Crystal & Symmetry & Method & Result \\
\hline
Au$_2$AgSn intermetallic & P4/mmm, tetragonal & PBEsol & density of states within about 0.2 eV of the Fermi level 0.276 states/eV per atom; mean Fermi velocity 10.12 10⁵ m/s; shear modulus (Hill average) 23.89 GPa; Young's modulus (Hill average) 67.05 GPa; elastic constant C11 123.3 GPa; elastic constant C12 110.9 GPa \\
Mn$_4$WIn$_3$ intermetallic & P4/mmm, tetragonal & r2SCAN & density of states within about 0.2 eV of the Fermi level 0.653 states/eV per atom; spin polarisation near the Fermi level -11.20 %; largest spin moment on one atom 3.527 μB \\